Calculated properties

Q: What does DD-r2SCANH with spin-orbit coupling give for trigonal SnSb2I2 (P-3m1)?
A: The DD-r2SCANH minimum direct gap minus fundamental gap is 0.12 eV.

Q: What does DD-r2SCANH with spin-orbit coupling give for orthorhombic perovskite CsPbCl3?
A: The DD-r2SCANH minimum direct gap minus fundamental gap is 0.00 eV.

Task: estimate the DD-r2SCANH with spin-orbit coupling result for monoclinic InAlF4 (C2/c).
Answer: DD-r2SCANH minimum direct gap minus fundamental gap 0.53 eV

Q: What does DD-r2SCANH with spin-orbit coupling give for monoclinic K2Zn3H8 (Pc)?
A: The DD-r2SCANH minimum direct gap minus fundamental gap is 0.03 eV.

Task: estimate the DD-r2SCANH with spin-orbit coupling result for Ca2SiSe4 (Fd-3m).
Answer: DD-r2SCANH minimum direct gap minus fundamental gap 0.00 eV

Task: estimate the DD-r2SCANH result for triclinic Al3O4(OH) (P1).
Answer: DD-r2SCANH minimum direct gap minus fundamental gap 0.00 eV

Task: estimate the DD-r2SCANH with spin-orbit coupling result for tetragonal SrMg2Al2N4 (P4/m).
Answer: DD-r2SCANH minimum direct gap minus fundamental gap 0.29 eV

Q: What does DD-r2SCANH give for monoclinic MgSc4Al6O16 (Cm)?
A: The DD-r2SCANH minimum direct gap minus fundamental gap is 0.09 eV.